Calculated properties

According to HSE06, La15YGa16O48 (R32) has a theoretical band gap Eg of 5.52 eV.
At the r2SCAN level, NiGa2 (I4/mmm) shows a mass density of 7.40 g/cm^3, a signed distance to the hull of all other phases (positive above) of 30 meV atom⁻¹, a cohesive energy (E_coh) of 3.78 eV atom⁻¹ and a density of states at the Fermi level of 0.36 per eV per atom.
According to r2SCAN, CsSb2F7 (C2/c) has a G of 10 GPa and an E of 25 GPa.
According to r2SCAN, SrHgSiSe4 (Ama2) has an ionisation energy of a hydrogen-like donor of 126.3 meV, an effective Bohr radius of a hydrogenic donor of 4.4 angstrom and a total (electronic + ionic) dielectric constant ε0 for screening of a point charge of 13.7.
According to r²SCAN+rVV10, Sc3TiO (Pm-3m) (spin-restricted) has a volume of 17.4 A^3/atom.
At the r²SCAN+rVV10 level, the (100) surface of Cu2CdGeTe3Se (Cm) (remark: may be polar) shows a surface energy σ of 0.53 J m-2.
At the r2SCAN level, a neutral vacancy on the N sublattice in Ti4SiN2 (P63/mmc) shows a M_tot(with vacancy) − M_tot(pristine) of 0.00 Bohr magnetons.
According to r2SCAN, HfCrB4 (Cmmm) has a mass density of 8.53 g/cm^3, a signed distance to the hull of all other phases (positive above) of 22 meV atom⁻¹, a cohesive energy (E_coh) of 6.46 eV atom⁻¹ and a density of states at the Fermi level of 0.24 per eV per atom.
According to r2SCAN, KP3O8(0001) surface (P-3) has an E_vac − E_VBM of 6.01 eV.
At the r2SCAN level, a dilute Au solute in V2C (Pbcn) shows a dilute heat of solution of Au of 2.97 eV, an enthalpy of dissolution per Au atom at saturation of 3.08 eV and a change in crystal volume on incorporating a single gold impurity of 4.1 Å³.
At the HSE06 with spin-orbit coupling where it matters, over all directions level, BaW2O6 (C2/m) shows an average electron effective mass of 2.88 m₀.
At the r2SCAN level, Gd3Pd6Ga2 (Im-3m) shows a bulk modulus B0 of 103 GPa.
At the r²SCAN+rVV10 level, La4Cu3Sb8 (I-42m) shows a G of 35 GPa and an E of 90 GPa.
According to r²SCAN+rVV10, wurtzite-derived ZnSiN2 has a theoretical min. direct gap of 4.16 eV.
According to r²SCAN+rVV10, the (010) surface of BiSb3O4Br4 (Amm2) has a surface energy σ of 0.44 J m-2.
At the RPA on RPBE's orbitals, for r²SCAN+rVV10's lowest face level, Mg2Si (Fm-3m) shows a RPA surface energy of 0.72 J m-2.
According to r²SCAN+rVV10, Hg8Cd3RuTe12 (P1) has a heat of formation of -0.17 eV atom⁻¹.
At the HSE06 level, BaEr2Se4 (Pnma) (remark: 4f levels left out) shows a theoretical band gap Eg of 2.10 eV.
According to r2SCAN, Ba24CrZr5O36(1-10) surface (P-1) has a surface energy σ of 0.61 J m-2.
According to r²SCAN+rVV10, Cu2MgSiTeSe3 (Pmn21) has a bulk modulus B0 of 63 GPa.
According to MS2, L12 ScAl3 has a volume of 17.0 A^3/atom.
According to r²SCAN+rVV10, Pt3Te8(2-1-13) surface (R-3) has a surface energy σ of 0.53 J m-2.
At the r²SCAN+rVV10 level, beta-CsBiS2 shows a heat of formation of -0.91 eV atom⁻¹.
According to r²SCAN+rVV10, ZrV2Se4 (C2/m) has a theoretical band gap Eg of 0.00 eV.